- ordered In0.2Ga0.6Al0.2P [#44]: DFT-r2SCAN mean electron effective mass 0.32 m_e
- KGaO2 [#164]: DFT-PBEsol formation energy -1.75 eV/atom